Ba3VO6 (Cmc21); r2SCAN (remark: the magnetic order is undecided); net magnetization 0.10 μB per atom
CuGeAsTe (R3m); r²SCAN+rVV10, quasi-harmonic to first order; axial thermal expansivity (1/c)(dc/dT) at 300 K from the r2SCAN meta-GGA 8.6 ×10⁻⁶ K⁻¹